Calculated properties

We ran DFT-PBEsol on the band of the scissor of NH2 bonded to Si (3 modes per cell) at the reacting site before the step N-H* + SiPh(OMe)3 → N-SiPh(OMe)2* + MeOH on NH2/NH-terminated β-Si3N4(0001) (6.0 NH2 nm⁻², 6.0 NH nm⁻²) (1.5 nm² cell) (remark: not checked against measurements) and found that its per-cell infrared absorption intensity for light polarized normal to the surface is 88 km/mol.

When CdS:Cl (wurtzite, P63mc) with Cl_S on 6.25% of the S sublattice, 1.2×10²¹ cm⁻³ (periodic array of neutral dopants, at the undoped r2SCAN+rVV10 lattice, site symmetry 3m) is calculated with DFT (r2SCAN) (remark: not checked against measurements), the average bond length around Cl is 2.718 angstrom, the smallest first-neighbour distance around chlorine is 2.709 angstrom, the max. Cl NN distance is 2.745 angstrom, the displacement of the Cl atom from its ideal lattice site is 0.04 angstrom and the ⟨dNN⟩ of the replaced atom in the pure host is 2.534 angstrom.

We ran r2SCAN+rVV10 on a surface O atom (bonded to H and Zr; accepting an H bond from O; 0.3 Å above the adsorbate-free surface's top heavy atom) beside intact adsorbed Ti(NMe2)4 on hydroxyl-covered monoclinic ZrO2(-111) with a bridging OH density of 4.5 × 10¹⁴ cm⁻² (coverage 0.75 per nm²) (remark: a bond of the surface opens) and found that its internuclear distance of the oxygen-hydrogen bond is 0.96 angstrom, its internuclear distance of the oxygen-zirconium bond is 2.07 angstrom and its H-bond distance as acceptor, measured to the H on the donor O is 1.91 angstrom.

We ran HSE06 on r2SCAN+rVV10 geometries on Al- and Cl-doped o-ZrO2 (Pca2₁), Al on 6.25% of cation sites and Cl on 3.12% of anion sites (stress-free, one quasi-random Zr30Al2O62Cl2 cell) (remark: not checked against measurements) and found that its calculated bandgap (counting any defect levels) is 5.41 eV.

We ran RPBE on rescaled r2SCAN geometries on an extra O atom in amorphous Ni50Ta50 (in one cell, at the highest saddle of the easiest endless path, with nearby atoms Ni 1.87, Ta 2.01, Ta 2.05, Ta 2.12 Å away, without zero-point energy) (remark: not checked against measurements; the glass itself settled at a site, which makes this unsure; a most stable site has a host atom moved to another place, and a lower one may have been missed; for H in metallic glasses such barriers are mostly above the measured ones; a learned potential made the glass) and found that its activation barrier for diffusion is 2.08 eV.

We ran optB88-vdW//rev-vdW-DF2 on the reaction W(C6H6)* → W(cyclo[CCHCHCHCHCH])* + H* on W(110) (remark: the same calculation in rev-vdW-DF2 missed its lab check; an adsorbate's ring lies on the surface, and has nearly left its metal) and found that its ETS − EIS, with the adsorbed reactant as initial state is 0.89 eV.

We ran optB88-vdW//rev-vdW-DF2 on Co/Si-terminated CoSi2(110) with adsorbed PH (remark: the same calculation in rev-vdW-DF2 missed its lab check) and found that its formation energy ΔEf with respect to gaseous PH3 and H2 is -0.86 eV.

We ran DFT (r2SCAN) on ordinary-density a-SiO2 from a bond-switching model, with one extra Co atom (mean over cells' lowest sites) (remark: not checked against measurements; the glass is a bond-switching model; charge or spin leaves the guest in some cells; inside a band) and found that its trap level Et − Ev (2+/3+) is -1.47 eV.

When diffusion of the interstitial B along the Σ5 (310)[001] symmetric tilt grain boundary in fluorite NiSi2 is calculated with RPBE (remark: not checked against measurements; a path might leave an antisite behind), the migration energy barrier in the [1-30] direction is 1.84 eV.

When a Mn dopant on a La site in A-La2O3 (charge -1, spin 5/2, about C3v symmetry, nucleus: Mn with 4 O at 2.08 to 2.15 Å, part of the defect and with the most spin) is calculated with PBEsol on HSE06 geometries (remark: transition-metal guests' couplings missed their lab check; the orbital term is left out, and may be large), the A_iso(⁵⁵Mn) is -82.8 MHz and the uniaxial hyperfine parameter b of manganese-55 (defined by A∥ = a + 2b) is -0.84 MHz.

We ran r2SCAN+rVV10 on the ligand transfer F* + SiCl2(CH3)2 → Cl* + SiFCl(CH3)2, which hands Cl to a top Pb atom (originally bonded to 7 F) on β-PbF2(111) (1.35 nm² cell) and found that its net Bader charge on the reacting Pb atom at the saddle point is 1.61 e, its net Bader charge on the reacting F atom at the saddle point is -0.84 e, its net Bader charge on the reacting Si atom at the saddle point is 2.96 e and its net Bader charge on the reacting Cl atom at the saddle point is -0.78 e.

We ran r2SCAN with HSE06 band edges on a Re dopant on an Al site in Al8As7Sb (space group F-43m) (an ordered alloy, on the 16e site with 3 As + 1 Sb neighbours at a mean 2.49 Å) (remark: spin-orbit coupling matters here, and is left out; less sure for a partly filled d or f shell; a charge may not be stable) and found that its trap level Et − Ev (+/2+) is 0.29 eV and its trap depth Ec − Et (+/2+) is 1.36 eV.